DFT results

HfS2/MoSeS heterobilayer by r²SCAN+rVV10 with HSE06 band edges -> band offset CBM(top layer) − CBM(bottom layer) -0.505 eV
Ti3C2Cl2/1L ZrNCl junction by r²SCAN+rVV10 with HSE06 band edges (remark: this method failed a lab check: a barrier's change between two contacts, against spectra) -> Schottky barrier to the conduction band 0.274 eV, Schottky barrier to the valence band 2.61 eV
tetragonal MoSi2(101)/rhombohedral Bi2Se3(0001) contact by r²SCAN+rVV10 with HSE06 band edges (remark: this method failed a lab check: a barrier's change between two metals on one substrate) -> Schottky barrier to the valence band 0.866 eV
a-Al0.8Mg0.2O0.85N0.37 on 4H-SiC by r²SCAN with hybrid band edges (remark: a learned potential made the glass) -> hole barrier height 1.52 eV
hexagonal Mo2GaC(10-10) covered by tetragonal Sn(101), lattice match 2 by r²SCAN+rVV10 -> ideal work of separation 1.47 J/m², minimum distance across the interface d_min 2.38 Å, contact potential difference Φ(film) − Φ(substrate) -0.167 eV
bilayer TiNBr by r²SCAN+rVV10 -> W_sep 0.248 J/m², shear stiffness Ks 18.0 GPa/nm, van der Waals gap (nucleus to nucleus) 2.88 Å
tetragonal WSi2(101) covered by monoclinic MoTe2(001) by r²SCAN+rVV10 -> ideal work of separation 0.642 J/m², minimum distance across the interface d_min 2.57 Å, contact potential difference Φ(film) − Φ(substrate) -0.452 eV
trigonal BaZnO2(0001)/rhombohedral CaPtF6(01-12) heterostructure by r²SCAN+rVV10 with HSE06 band edges -> band offset VBM(film) − VBM(substrate) 2.30 eV, band offset CBM(film) − CBM(substrate) 1.64 eV
tetragonal SnO2(110)/half-Heusler YNiSb(110) heterostructure by r²SCAN+rVV10 with HSE06 band edges -> band offset VBM(film) − VBM(substrate) -3.29 eV, band offset CBM(film) − CBM(substrate) -0.834 eV
P63/mcm Y5Si3(10-10) on I41/amd Sn(100), fit 3 by r²SCAN+rVV10 -> ideal work of separation 2.20 J/m², minimum distance across the interface d_min 2.79 Å, contact potential difference Φ(film) − Φ(substrate) -1.02 eV
Co2Si-type Ni2Ge(101) covered by bct In(110), lattice match 3 by r²SCAN+rVV10 -> ideal work of separation 2.14 J/m², minimum distance across the interface d_min 2.48 Å, contact potential difference Φ(film) − Φ(substrate) -0.680 eV
cubic MgSe(100) covered by hexagonal GdInO3(10-10) by r²SCAN+rVV10 -> ideal work of separation 0.812 J/m², minimum distance across the interface d_min 1.96 Å, interface dipole -1.15 eV
tetragonal Ti1 W7 (P4/mmm), (1 1 2) surface by r2SCAN -> work function φ 4.81 eV
Zn0.1875Cd0.8125Se/Cd0.875Mg0.125S0.5Se0.5 on InP(001) by HSE06 with spin–orbit coupling -> band offset CBM(second layer) − CBM(first layer) 0.0924 eV, band offset VBM(first layer) − VBM(second layer) 0.343 eV, theoretical energy gap of the first layer 1.46 eV, theoretical energy gap of the second layer 1.89 eV
tetragonal KNbF6 (potassium hexafluoroniobate) (P4_2/mcm), (1 0 2) surface by r2SCAN -> ionisation energy 9.95 eV
Fd-3m TiW(110) [bcc (110)] on I-42m Cu2HgGeS4(110) by r²SCAN+rVV10 (remark: this method failed a lab check: work of separation) -> ideal work of separation 3.08 J/m²